AlP (F-43m) with Te on 3.12% of the P sites (7.6×10²⁰ cm⁻³), periodic array of neutral dopants, at the undoped r2SCAN lattice; r²SCAN (remark: not checked against measurements); average linear lattice strain if the cell were allowed to relax: 0.292 %; (Δa/a)/N_dopant: 3.83 Å³; theoretical lattice-strain contribution to the doping-induced band gap change: 0.016 eV
P4̅m2 InAlP₂ with Ge at 6.8×10²⁰ cm⁻³ on 3.12% of P sites, ordered alloy, periodically repeated neutral dopants, lattice constants fixed at the undoped r2SCAN values; r²SCAN (remark: not checked against measurements); average linear lattice strain if the cell were allowed to relax: 0.160 %; Δc/c upon cell relaxation: 0.498 %; in-plane lattice strain (⊥ c) on relaxing the cell: -0.008 %; (Δa/a)/N_dopant: 2.36 Å³; theoretical lattice-strain contribution to the doping-induced band gap change: -0.009 eV
InAlP₂ in the P-4m2 structure with 12.5% Si occupancy of the In sublattice (1.4×10²¹ cm⁻³), ordered alloy, periodically repeated neutral dopants, lattice constants fixed at the undoped r2SCAN values; r²SCAN (remark: not checked against measurements; rough, as the carriers share unlike valleys); average linear lattice strain if the cell were allowed to relax: -0.704 %; Δc/c upon cell relaxation: -0.466 %; in-plane lattice strain (⊥ c) on relaxing the cell: -0.822 %; (Δa/a)/N_dopant: -5.17 Å³; theoretical lattice-strain contribution to the doping-induced band gap change: -0.049 eV
I-substituted 2H-MoSe₂ (P63/mmc, 2.08% of Se replaced, N_I = 6.7×10²⁰ cm⁻³), charge-neutral periodic doped supercell of the layered bulk, at the pristine r2SCAN+rVV10 lattice parameters; r2SCAN+rVV10 (remark: not checked against measurements; rough, as the carriers share unlike valleys); average linear lattice strain if the cell were allowed to relax: 0.163 %; Δc/c upon cell relaxation: 0.300 %; in-plane lattice strain (⊥ c) on relaxing the cell: 0.095 %; (Δa/a)/N_dopant: 2.43 Å³; theoretical lattice-strain contribution to the doping-induced band gap change: 0.013 eV
Br-doped CdTe (F-43m, 9.0×10²⁰ cm⁻³, 6.25% of Te sites substituted), periodic neutral dopants, pristine r2SCAN+rVV10 cell; r²SCAN (remark: not checked against measurements; rough, as the carriers share unlike valleys); average linear lattice strain if the cell were allowed to relax: 0.260 %; (Δa/a)/N_dopant: 2.88 Å³; theoretical lattice-strain contribution to the doping-induced band gap change: -0.025 eV
Zn₂SnO₄ (P₄₁₂₂) doped with 3.1×10^21 cm^-3 Cl on O sites (6.25% substitution), periodic array of neutral dopants, site beside 3 Zn and 1 Sn, at the undoped r2SCAN lattice; r²SCAN (remark: not checked against measurements); average linear lattice strain if the cell were allowed to relax: 1.648 %; Δc/c upon cell relaxation: 1.542 %; in-plane lattice strain (⊥ c) on relaxing the cell: 1.701 %; (Δa/a)/N_dopant: 5.34 Å³; theoretical lattice-strain contribution to the doping-induced band gap change: -0.201 eV
β-Ga₂O₃:Mn (C2/m) with [Mn] = 1.6×10²¹ cm⁻³ (4.17% of the Ga sites), neutral dopants in a periodic cell, adjacent to 6 O, pure-host r2SCAN lattice, site on a mirror plane (m); r²SCAN (remark: not checked against measurements; another form is close in energy, and other methods may prefer it); average linear lattice strain if the cell were allowed to relax: 0.062 %; relative change in the a lattice constant if the cell were allowed to relax: -0.406 %; lattice strain along b if the cell were freed: 0.363 %; relaxed-cell strain along the normal to the ab plane: 0.228 %; (Δa/a)/N_dopant: 0.39 Å³; theoretical lattice-strain contribution to the doping-induced band gap change: -0.013 eV
GaAlAs2 (P-4m2) with Zn on 3.12% of the Ga sites (3.4×10²⁰ cm⁻³), ordered alloy, periodic array of neutral dopants, at the undoped r2SCAN lattice; r²SCAN (remark: not checked against measurements); average linear lattice strain if the cell were allowed to relax: -0.009 %; Δc/c upon cell relaxation: 0.012 %; in-plane lattice strain (⊥ c) on relaxing the cell: -0.019 %; (Δa/a)/N_dopant: -0.26 Å³; theoretical lattice-strain contribution to the doping-induced band gap change: 0.000 eV
Al-doped ZnTe (F-43m, 5.6×10²⁰ cm⁻³, 3.12% of Zn sites substituted), periodic neutral dopants, pristine r2SCAN+rVV10 cell; r²SCAN (remark: not checked against measurements; rough, as the carriers share unlike valleys); average linear lattice strain if the cell were allowed to relax: 0.240 %; (Δa/a)/N_dopant: 4.33 Å³; theoretical lattice-strain contribution to the doping-induced band gap change: -0.037 eV
H_O-doped cubic SrTiO₃ (Pm-3m) at 4.17% O-site occupancy (2.1×10^21 cm^-3), periodic charge-neutral doping, pristine r2SCAN lattice constants; r²SCAN (remark: not checked against measurements); average linear lattice strain if the cell were allowed to relax: 0.057 %; (Δa/a)/N_dopant: 0.27 Å³; theoretical lattice-strain contribution to the doping-induced band gap change: -0.004 eV
Ta-doped HfS₂ (P3̅m1), 2.08% Ta_Hf, 3.1×10²⁰ cm⁻³, charge-neutral periodic doped supercell of the layered bulk, at the pristine r2SCAN+rVV10 lattice parameters; r2SCAN+rVV10 (remark: not checked against measurements); average linear lattice strain if the cell were allowed to relax: -0.102 %; Δc/c upon cell relaxation: 0.015 %; in-plane lattice strain (⊥ c) on relaxing the cell: -0.160 %; (Δa/a)/N_dopant: -3.27 Å³; theoretical lattice-strain contribution to the doping-induced band gap change: -0.010 eV
Fe-substituted 2H-MoSe₂ (P63/mmc, 4.17% of Mo replaced, N_Fe = 6.7×10²⁰ cm⁻³), bulk layered crystal, periodic array of neutral dopants, at the undoped r2SCAN+rVV10 lattice, site symmetry mm2; r2SCAN+rVV10 (remark: not checked against measurements; another form is close in energy, and other methods may prefer it); average linear lattice strain if the cell were allowed to relax: -0.036 %; Δc/c upon cell relaxation: -0.187 %; in-plane lattice strain (⊥ c) on relaxing the cell: 0.040 %; (Δa/a)/N_dopant: -0.54 Å³; theoretical lattice-strain contribution to the doping-induced band gap change: -0.010 eV
cubic BN (F-43m) with O on 1.56% of the N sites (1.3×10²¹ cm⁻³), periodic array of neutral dopants, at the undoped r2SCAN lattice; r²SCAN (remark: not checked against measurements); average linear lattice strain if the cell were allowed to relax: 0.049 %; (Δa/a)/N_dopant: 0.37 Å³; theoretical lattice-strain contribution to the doping-induced band gap change: -0.002 eV
InP (F-43m) with Sb on 6.25% of the P sites (1.2×10²¹ cm⁻³), periodic array of neutral dopants, at the undoped r2SCAN+rVV10 lattice; r²SCAN (remark: not checked against measurements); average linear lattice strain if the cell were allowed to relax: 0.658 %; (Δa/a)/N_dopant: 5.37 Å³; theoretical lattice-strain contribution to the doping-induced band gap change: -0.115 eV
InSb (F-43m) with Si on 6.25% of the In sites (9.0×10²⁰ cm⁻³), periodic array of neutral dopants, at the undoped r2SCAN+rVV10 lattice; r²SCAN (remark: not checked against measurements; rough, as the carriers share unlike valleys); average linear lattice strain if the cell were allowed to relax: -0.221 %; (Δa/a)/N_dopant: -2.45 Å³; theoretical lattice-strain contribution to the doping-induced band gap change: 0.040 eV